Calculations on TiNaCs2Cl6 (Fm-3m) with optB88-vdW (remark: doubtful: the average over energy may be far from the value at the Fermi level itself, and can even change the other way) yield a density of states within about 0.2 eV of the Fermi level of 0.764 states/eV per atom.
With BEEF-vdW, we obtain for TaAl2C2 (C2/c) a density of states within about 0.2 eV of the Fermi level of 0.258 states/eV per atom.
Calculations on cubic Laves phase Ir2La with r2SCAN+SOC yield a density of states within about 0.2 eV of the Fermi level of 0.606 states/eV per atom.
Calculations on GaPt2Mg4Ge (P-6m2) with DFT (PBEsol) yield a density of states within about 0.2 eV of the Fermi level of 0.167 states/eV per atom.
With hybrid DFT (HSE06), we obtain for Pb6SiGeO2 (P4/mmm) (on the lattice of Ca6SiGeO2) a density of states within about 0.2 eV of the Fermi level of 0.133 states/eV per atom.
With WC, we obtain for FePd3Ni4 (I4/mmm) a density of states within about 0.2 eV of the Fermi level of 0.976 states/eV per atom, a spin polarisation near the Fermi level of -63.45 % and a largest spin moment on one atom of 2.959 μB.
Calculations on BiCoLa2Ca (Imma) with DFT (r2SCAN) yield a density of states within about 0.2 eV of the Fermi level of 0.603 states/eV per atom.
With DFT (r2SCAN), we obtain for Ni3Sb (P63/mmc) (at 5 GPa) a density of states within about 0.2 eV of the Fermi level of 0.716 states/eV per atom.
With BEEF-vdW, we obtain for IrMn2 (C2/m) (at 6 GPa) a density of states within about 0.2 eV of the Fermi level of 1.009 states/eV per atom.
With DFT (r2SCAN), we obtain for PtPd3Ge4 (Pm) a density of states within about 0.2 eV of the Fermi level of 0.251 states/eV per atom.
With DFT (PBEsol), we obtain for BaYCu2Ga2 (P-3m1) (-1.2% uniaxial strain along [1-100]) a density of states within about 0.2 eV of the Fermi level of 0.723 states/eV per atom, an energy relative to the unstrained cell of 0.711 meV/atom and a uniaxial stress, positive in tension of -0.894 GPa.
With DFT (LDA), we obtain for SnCu8 (I4/mmm) a density of states within about 0.2 eV of the Fermi level of 0.295 states/eV per atom.